First-principles data

## reaction in which OH⁻, accompanied by N(CH₃)₄⁺, splits the Si–N bond of the silicon nitride model fragment Si(NHSiH₃)₂(NH₂)-NHSiH₃ in an aqueous medium, extra explicit H2O: 3, etchant: 1 mol/L, preassociated, mechanism: associative
ωB97M-V/SMD//B3LYP-D4 results
remark: this method missed its lab check; ωB97M-V's Si-N barriers are far below those from measured etch rates
largest free energy barrier at 25 °C measured from the reactants or any preceding minimum: 45.0 kJ/mol
log10 k (Eyring, per bond, k in s⁻¹, 25 °C, 1 M preassociated etchant): 4.9

## interstitial O at the Σ5 (310)[001] symmetric tilt grain boundary in fcc Cu, one O atom per 0.20 nm² of boundary, pulled along its normal at 0 K with the lateral lattice held, 40-site bicrystal 3.6 Å across at its narrowest with boundaries 12 Å apart
RPBE results
remark: not checked against measurements
change in ideal tensile strength relative to the clean grain boundary: -32.7 %

## hexagonal TiB₂ (P6/mmm, no. 191), brittle cleavage parallel to the (0001) crystallographic plane, AlB₂-type, cleaved between atomic layers 1.61 Å apart to give Ti- and B-terminated surfaces
r2SCAN+rVV10 on r2SCAN geometries results
remark: not checked against measurements; r2SCAN probably overstates the clean faces' magnetism
relaxed work of separation W_sep in the 1×1 surface cell (both surfaces combined): 9.12 J/m2
rigid W_sep (both faces together, unrelaxed): 9.32 J/m2
peak cohesive stress in unrelaxed cleavage, approximated by the stress at r2SCAN's peak-stress opening: 54.9 GPa

## dissociation of adsorbed CH₃F into CH₃* and F* on Al-terminated NiAl(100)
optB88-vdW//rev-vdW-DF2 results
remark: the same calculation in rev-vdW-DF2 missed its lab check; a structure isn't fully relaxed; the program warned about an electronic state
activation energy from the adsorbed reactant: 0.21 eV
transition-state energy relative to the gas-phase reactant: -0.23 eV